Within optB88-vdW, Cu on the Mn site in hafnium manganese boride (Hf2MnB2) (P4/mbm, tetragonal) (on 1 of 6 sublattice sites) is found to have an electronic density of states near the Fermi level (within about 0.4 eV) of 0.458 states/eV per atom.

The (010) face of In3SbS6 (P2_1/m, monoclinic) (7.7 Å thin film) was studied in r2SCAN+SOC (remark: doubtful: it includes the strain energy of another functional's geometry), where its surface energy per unit area equals 0.31 J/m².

A neutral missing Pt atom (12-fold site) in yttrium platinum phosphide (YPt3P) (Pm, monoclinic) (periodic cell with 30 atoms) was studied in HSE, where its electronic density of states near the Fermi level (within about 0.4 eV) equals 0.409 states/eV per atom.

Within GGA-PBEsol, Cu substituting for Pt in RuPtNi2Al4 (P4/mmm) (1 in 4) is found to have a substitutional energy of 1.64 eV.

A (11-20) slab of Sc2SiS (parent-cubic {110} orientation, thickness of about 7 Å, with replacement of the outermost scandium by indium) was studied in HSEsol+SOC (remark: doubtful), where its electronic density of states near the Fermi level (within about 0.2 eV) equals 0.149 states/eV per atom.

Within r²SCAN, Co on the Ru site in Mg-Ru-Pt compound Mg2RuPt9 (P4/mmm, tetragonal) (on 1 of 4 sublattice sites) (remark: doubtful: the cells may be in different spin or electronic states, so their differences needn't come from the stated change) is found to have an electronic density of states near the Fermi level (within about 0.4 eV) of 0.733 states/eV per atom and a net spin magnetisation per cell of 11.25 Bohr magnetons.

The (001) face of tin fluoride (SnF3) (Fm-3m, cubic) (4.3 Å thin film) was studied in r²SCAN, where its surface energy per unit area equals 0.27 J/m².

Within GGA-PBEsol, Cu3Ta2O8 (P-1) (remark: not the ground state) is found to have a formation energy per atom of -1.75 eV per atom.